According to r²SCAN with spin–orbit coupling, CoV₅ (Cmmm, orthorhombic) has a magnetocrystalline anisotropy coefficient of 0.029 MJ/m³ and a magnetocrystalline energy of 0.014 meV per magnetic atom.
According to r²SCAN, filled skutterudite Os₄PrAs₁₂ has a V_zz(Os) of 14.9 ×10²¹ V/m², an EFG asymmetry (Os) of 0.00, an absolute value of eQV_zz/h at the osmium nucleus of 310 MHz and a highest pure quadrupole resonance frequency of osmium of 155 MHz.
At the r²SCAN+rVV10 with HSE06 band edges level, rhombohedral GeSb₂Te₄ (0001) on top of trigonal Ho₂O₂Se (0001) (remark: 4f levels left out; this method missed its lab check) shows a band offset VBM(GeSb₂Te₄) − VBM(Ho₂O₂Se) of 0.14 eV and a band offset CBM(GeSb₂Te₄) − CBM(Ho₂O₂Se) of -2.69 eV.
At the r²SCAN with spin–orbit coupling level, RhCo₄Fe₃ (P4/mmm, tetragonal) shows a magnetocrystalline anisotropy coefficient of 0.15 MJ/m³, a magnetocrystalline energy of 0.012 meV per magnetic atom, a μ₀H_a of 0.17 T, a hardness parameter κ of 0.20 and a theoretical (BH)_max of 271 kJ/m³.
At the r²SCAN+rVV10 with HSE06 band edges level, orthorhombic CaNb₂O₆ (010) on top of rhombohedral BiAlO₃ (11-20) (remark: this method missed its lab check) shows a band offset CBM(CaNb₂O₆) − CBM(BiAlO₃) of 0.72 eV.
According to r²SCAN+rVV10, GeBi₂Te₄/GaS bilayer has an interface dipole of 0.016 eV.
According to r²SCAN, SrNi2Ir (Pmmn) has a V_zz(Ir) of -12.7 ×10²¹ V/m², an EFG asymmetry (Ir) of 0.46, an absolute value of eQV_zz/h at the iridium nucleus of 250 MHz and a highest pure quadrupole resonance frequency of iridium of 129 MHz.
At the r²SCAN level, Zr₃PbO₈ (I-42m, tetragonal) shows a modulus of elasticity in shear of 42.1 GPa, a Young's modulus of elasticity of 117 GPa and a universal anisotropy factor A_U of 10.
According to r²SCAN, PtCoV₂ (P4/mmm, tetragonal) has a V_zz(Pt) of -1.17 ×10²¹ V/m² and an EFG asymmetry (Pt) of 0.00.
At the r²SCAN level, Zr₂CeLiN₄ (Cmcm, orthorhombic) shows a N 2p PDOS per atom integrated over occupied states of 4.2 and a N 2p-band center vs. E_F (occupied states) of -3.56 eV.
According to r²SCAN with spin–orbit coupling, Fe5Pd6Au (Immm) has a μ_orb of Au (spins ∥ b) of 0.038 Bohr magnetons.
According to r²SCAN, the 193Ir Mössbauer effect in In₂IrLa₅ (Pbam, orthorhombic) has a nuclear quadrupole splitting of Ir of 6.63 mm/s, a V_zz(Ir) of 42.6 ×10²¹ V/m² and an EFG asymmetry (Ir) of 0.24.
According to r²SCAN with spin–orbit coupling, Co2AlB2 (Cmmm) has a magnetocrystalline energy of 0.016 meV per magnetic atom.
At the r²SCAN level, MgIr2Si (Cmcm) shows an absolute value of eQV_zz/h at the iridium nucleus of 83.6 MHz and a highest pure quadrupole resonance frequency of iridium of 45.3 MHz.
At the r²SCAN level, HgCo(SeCN)4 (I-4) shows a V_zz(Hg) of 3.36 ×10²¹ V/m², an EFG asymmetry (Hg) of 0.00, an absolute value of eQV_zz/h at the mercury nucleus of 31.4 MHz and a highest pure quadrupole resonance frequency of mercury of 15.7 MHz.
According to r²SCAN+rVV10 shifted to the HSE06 gap, C18H9N5 (P-1) has an ideal solar cell efficiency η (thickness L = 0.5 μm, direct absorption) of 8.6 %.